Simulation summary

Q: What does r²SCAN+rVV10//PBE0-D3(BJ) give for the gas-phase reaction Al(CH3CH(CH2)CH3)2(acac) → Al(CH3CH(CH2)CH3)(acac) + CH3CH(CH2)CH3 (acac: acetylacetonate) (remark: not checked against measurements)?
A: The reaction enthalpy at 298 K is 287.1 kJ/mol.

Q: What does r²SCAN-D4//ωB97X-D3(BJ) give for SiH₂Cl₂ + SiHCl₃ → SiHCl₂SiCl₃ + H₂ (silylation, gas phase) (remark: not checked against measurements)?
A: The reaction enthalpy at 298 K is 9.5 kJ/mol.

Task: estimate the r²SCAN-D4//ωB97X-D3(BJ) result for the gas-phase reaction Si(CH3)3(NHSi(CH3)3) + Si(OH)(OSiH3)3 → Si(CH3)3(OSi(OSiH3)3) + Si(CH3)3(NH2) (second reactant: a molecular model of a lone silanol; surface modeled: silica) (remark: not checked against measurements).
Answer: reaction enthalpy at 298 K -62.9 kJ/mol

Task: estimate the RPBE//PBE0-D3(BJ) result for the gas-phase reaction WO2Br2 → WO2Br + Br (remark: not checked against measurements).
Answer: reaction enthalpy at 298 K 361.1 kJ/mol

Task: estimate the ωB97M(2)//PBE0-D3(BJ) result for the gas-phase reaction MoOCl4 + H2 → Mo(O)HCl3 + HCl (remark: not checked against measurements).
Answer: reaction enthalpy at 298 K 47.7 kJ/mol

Q: What does ωB97M-V//ωB97X-D3(BJ) give for TiCl₄ + SiH₄ → Ti(SiH₃)Cl₃ + HCl (silylation, gas phase) (remark: not checked against measurements)?
A: The reaction enthalpy at 298 K is 146.4 kJ/mol, the Gibbs energy of reaction at 100 °C and 1 bar is 138.2 kJ/mol, the Gibbs energy of reaction at 200 °C and 1 bar is 136.3 kJ/mol, the Gibbs energy of reaction at 300 °C and 1 bar is 134.4 kJ/mol and the Gibbs energy of reaction at 400 °C and 1 bar is 132.4 kJ/mol.

Task: estimate the PBE0-D3(BJ)//ωB97X-D3(BJ) result for the gas-phase reaction Mo(MeCp)(CO)(NO) + HOSiH2OSiH2OH → MoH(OSiH2OSiH2OH)(MeCp)(CO)(NO) (second reactant: a molecular model of a pair of neighbouring silanols; surface modeled: silica) (remark: not checked against measurements).
Answer: reaction enthalpy at 298 K -128.2 kJ/mol

Task: estimate the r²SCAN-D4//PBE0-D3(BJ) result for the gas-phase reaction ZrCp(NMe2)3 + NH3 → Zr(NH2)(NMe2)3 + CpH (remark: not checked against measurements).
Answer: reaction enthalpy at 298 K 89.7 kJ/mol

Q: What does PW6B95-D3(BJ)//ωB97X-D3(BJ) give for the gas-phase reaction HfI4 + Si(OH)(CH3)(OSiH3)2 → Hf(OSi(CH3)(OSiH3)2)I3 + HI (second reactant: a molecular model of a silanol beside a methyl; surface modeled: a low-k organosilicate) (remark: not checked against measurements)?
A: The reaction enthalpy at 298 K is -43.0 kJ/mol.

Q: What does ωB97M-V//PBE0-D3(BJ) give for the gas-phase reaction Al(CH3CH(CH2)CH3)2(Me-amd) → Al(CH3CH(CH2)CH3)(Me-amd)(CH3) + CH3CHCH2 (Me-amd: N,N'-dimethylacetamidinate) (remark: this method missed its lab check)?
A: The reaction enthalpy at 298 K is 80.5 kJ/mol.

Task: estimate the r²SCAN-D4//ωB97X-D3(BJ) result for the gas-phase reaction Si(CH3)2(N(CH3)2)2 + Si(OH)(NH2)3 → Si(CH3)2(N(CH3)2)(OSi(NH2)3) + HN(CH3)2 (second reactant: a molecular model of a silanol on nitride; surface modeled: silicon nitride) (remark: not checked against measurements).
Answer: reaction enthalpy at 298 K -70.2 kJ/mol

Q: What does CCSD(T)//PBE0-D3(BJ) give for the gas-phase reaction MoBr4 + NH3 → MoBr3(NH2) + HBr (remark: not checked against measurements)?
A: The reaction enthalpy at 298 K is 52.0 kJ/mol.

Q: What does ωB97M-V//ωB97X-D3(BJ) give for the gas-phase reaction Zr(N(CH3)2)4 + HOSiH2OSiH2OH → Zr(OSiH2OSiH2OH)(N(CH3)2)3 + HN(CH3)2 (second reactant: a molecular model of a pair of neighbouring silanols; surface modeled: silica) (remark: not checked against measurements; a species has a lower, rearranged form)?
A: The reaction enthalpy at 298 K is -118.8 kJ/mol, the Gibbs energy of reaction at 100 °C and 1 bar is -108.2 kJ/mol, the Gibbs energy of reaction at 200 °C and 1 bar is -105.4 kJ/mol, the Gibbs energy of reaction at 300 °C and 1 bar is -102.5 kJ/mol and the Gibbs energy of reaction at 400 °C and 1 bar is -99.4 kJ/mol.

Q: What does ωB97M(2)//PBE0-D3(BJ) give for the gas-phase reaction AlCpI2 → AlCpI + I (remark: not checked against measurements)?
A: The reaction enthalpy at 298 K is 313.8 kJ/mol.

Task: estimate the ωB97M-V//PBE0-D3(BJ) result for the gas-phase reaction ScCp2Cl → ScCpCl + Cp (remark: not checked against measurements; unsure, as CCSD(T) disagrees).
Answer: reaction enthalpy at 298 K 403.1 kJ/mol

Task: estimate the ωB97M(2)//PBE0-D3(BJ) result for the gas-phase reaction Li(Me-amd) + H2O → Li(OH) + HMe-amd (Me-amd: N,N'-dimethylacetamidinato) (remark: not checked against measurements).
Answer: reaction enthalpy at 298 K 35.0 kJ/mol

Q: What does ωB97M-V//ωB97X-D3(BJ) give for the gas-phase reaction HfCp2Cl2 + SiH3OH → Hf(OSiH3)Cp2Cl + HCl (second reactant: a molecular model of a lone silanol, in its smallest model; surface modeled: silica) (remark: not checked against measurements)?
A: The reaction enthalpy at 298 K is 11.2 kJ/mol, the Gibbs energy of reaction at 100 °C and 1 bar is 18.8 kJ/mol, the Gibbs energy of reaction at 200 °C and 1 bar is 21.6 kJ/mol, the Gibbs energy of reaction at 300 °C and 1 bar is 24.5 kJ/mol and the Gibbs energy of reaction at 400 °C and 1 bar is 27.4 kJ/mol.

Task: estimate the ωB97M-V//ωB97X-D3(BJ) result for the protolytic cleavage of a ligand from Zn(C₂H₅)₂ by CH₃CH(CH₃)OH yielding Zn(CH₃CH(CH₃)O)(C₂H₅) and C₂H₆ in the gas phase.
Answer: reaction enthalpy at 298 K -77.0 kJ/mol, Gibbs energy of reaction at 100 °C and 1 bar -69.3 kJ/mol, Gibbs energy of reaction at 200 °C and 1 bar -66.5 kJ/mol, Gibbs energy of reaction at 300 °C and 1 bar -63.6 kJ/mol and Gibbs energy of reaction at 400 °C and 1 bar -60.5 kJ/mol

Task: estimate the ωB97M(2)//PBE0-D3(BJ) result for the gas-phase reaction Ru(dmpd)2 → Ru(CH3C(CH2)CHC(CH2)CH2)(dmpd) + H (dmpd: 2,4-dimethylpentadienyl) (remark: not checked against measurements).
Answer: reaction enthalpy at 298 K 390.9 kJ/mol

Task: estimate the PW6B95-D3(BJ)//ωB97X-D3(BJ) result for the gas-phase protolysis Rh(C2H4)2(acac) + HCl → Rh(C2H4)2Cl + Hacac (Hacac: acetylacetone (enol), acac: acetylacetonate) (remark: the same calculation in ωB97M-V missed its lab check on transition metals' reaction enthalpies).
Answer: reaction enthalpy at 298 K 49.5 kJ/mol

Q: What does PBE0-D3(BJ) give for the gas-phase reaction Bi(NHtBu)3 → Bi(NH2)(NHtBu)2 + Me2C=CH2 (remark: not checked against measurements)?
A: The reaction enthalpy at 298 K is 73.3 kJ/mol and the reaction entropy at 298 K and 1 bar is 199 J/(mol K).

Q: What does r²SCAN-D4//PBE0-D3(BJ) give for the gas-phase reaction As(OMe)3 → AsH(OMe)2 + HCHO (remark: not checked against measurements)?
A: The reaction enthalpy at 298 K is 136.4 kJ/mol.

Task: estimate the optB88-vdW//PBE0-D3(BJ) result for the gas-phase reaction SiF2(CH3)2 → SiF2(CH2)(CH3) + H (remark: not checked against measurements).
Answer: reaction enthalpy at 298 K 422.6 kJ/mol

Q: What does ωB97M-V//ωB97X-D3(BJ) give for the gas-phase oxidative addition Ru(dmbd)(CO)2 + SiH2Cl2 → RuH(SiHCl2)(dmbd)(CO)2 (dmbd: 2,3-dimethylbutadiene) (remark: this method missed its lab check on transition metals' reaction enthalpies; the bond is only partly broken in the product)?
A: The reaction enthalpy at 298 K is -134.2 kJ/mol, the Gibbs energy of reaction at 100 °C and 1 bar is -63.4 kJ/mol, the Gibbs energy of reaction at 200 °C and 1 bar is -43.9 kJ/mol, the Gibbs energy of reaction at 300 °C and 1 bar is -24.6 kJ/mol and the Gibbs energy of reaction at 400 °C and 1 bar is -5.4 kJ/mol.

Task: estimate the r²SCAN+rVV10//PBE0-D3(BJ) result for the gas-phase reaction MoO2Cl2 → MoO2Cl + Cl.
Answer: reaction enthalpy at 298 K 430.4 kJ/mol

Q: What does PBE0-D3(BJ)//ωB97X-D3(BJ) give for the gas-phase insertion Al(CH3)2Cl + SiF2 → Al(SiClF2)(CH3)2?
A: The reaction enthalpy at 298 K is -82.3 kJ/mol.

Q: What does r²SCAN-D4//ωB97X-D3(BJ) give for the gas-phase reaction MoOF4 + Si(NH2)(OSiH3)3 → MoO(NH2)F3 + SiF(OSiH3)3 (second reactant: a molecular model of an amino group on oxide; surface modeled: silicon oxynitride) (remark: not checked against measurements)?
A: The reaction enthalpy at 298 K is -29.0 kJ/mol.

Q: What does PBE0-D3(BJ) give for the gas-phase reaction IrH(PF3)4 → Ir(PF3)4 + H (remark: not checked against measurements)?
A: The reaction enthalpy at 298 K is 338.4 kJ/mol and the reaction entropy at 298 K and 1 bar is 144 J/(mol K).

Q: What does ωB97M-V//ωB97X-D3(BJ) give for the gas-phase abstraction Ru(CH2CHCHCH2)(PhEt) + CH3 → Ru(cyclo[C(CHCH3)CHCHCHCHCH])(CH2CHCHCH2) + CH4 (PhEt: ethylbenzene) (remark: this method missed its lab check on transition metals' reaction enthalpies)?
A: The reaction enthalpy at 298 K is -61.3 kJ/mol, the Gibbs energy of reaction at 100 °C and 1 bar is -60.3 kJ/mol, the Gibbs energy of reaction at 200 °C and 1 bar is -60.1 kJ/mol, the Gibbs energy of reaction at 300 °C and 1 bar is -59.9 kJ/mol and the Gibbs energy of reaction at 400 °C and 1 bar is -59.7 kJ/mol.

Task: estimate the r²SCAN-D4//ωB97X-D3(BJ) result for the gas-phase reaction Si(CH3)3(OCH3) + cyclo[OSiH2OSiH2OSiH2OSiH2] → Si(CH3)3(OSiH2OSiH2OSiH2OSiH2OCH3) (second reactant: a molecular model of a siloxane ring of four Si; surface modeled: silica) (remark: not checked against measurements).
Answer: reaction enthalpy at 298 K -27.7 kJ/mol

Task: estimate the PW6B95-D3(BJ)//ωB97X-D3(BJ) result for the gas-phase protolysis Ti(N(CH3)2)4 + HCOOH → Ti(N(CH3)2)3(HCOO) + HN(CH3)2 (remark: the same calculation in ωB97M-V missed its lab check on transition metals' reaction enthalpies).
Answer: reaction enthalpy at 298 K -82.8 kJ/mol

Task: estimate the PBE0-D3(BJ)//ωB97X-D3(BJ) result for the gas-phase protolysis Pt(acac)2 + HCl → Pt(acac)Cl + Hacac (Hacac: acetylacetone (enol), acac: acetylacetonate) (remark: the same calculation in ωB97M-V missed its lab check on transition metals' reaction enthalpies).
Answer: reaction enthalpy at 298 K 107.5 kJ/mol